DFT results

[HSE06] Cr3Ga (Pm-3n): calculated VBM–CBM gap = 0.0 eV
[HSE06] monoclinic lithium yttrium chromium oxide LiY2CrO6 (P21/c, monoclinic): calculated VBM–CBM gap = 2.1 eV
[HSE06] monoclinic barium actinium uranium oxide Ba2AcUO6 (P21/c, monoclinic): calculated VBM–CBM gap = 3.9 eV
[HSE06] trigonal lithium thallium zirconium fluoride LiTlZrF6 (P-31c, trigonal): calculated VBM–CBM gap = 6.7 eV
[HSE06] monoclinic ordered Cs2Ga2.5Al0.5 (C2, monoclinic): calculated VBM–CBM gap = 0.6 eV
[HSE06] monoclinic lanthanum lutetium sulfide LaLu3S6 (P21/m, monoclinic): calculated VBM–CBM gap = 1.8 eV
[r²SCAN] trigonal potassium thallium molybdenum oxide KTlMo2O8 (P-3m1, trigonal): calculated VBM–CBM gap = 3.6 eV
[r2SCAN+rVV10] monoclinic yttrium scandium iodide YScI6 (C2, monoclinic): calculated VBM–CBM gap = 2.4 eV
[HSE06] FrCaAsO4 (P21/m): calculated VBM–CBM gap = 5.5 eV
[HSE06] monoclinic niobium oxide phosphate (Cc, monoclinic): calculated VBM–CBM gap = 4.8 eV
[HSE06] orthorhombic iron indium zirconium selenide FeInZrSe3 (Cmcm, orthorhombic): calculated VBM–CBM gap = 0.0 eV
[HSE06] PtRhF6 (P-1): calculated VBM–CBM gap = 2.1 eV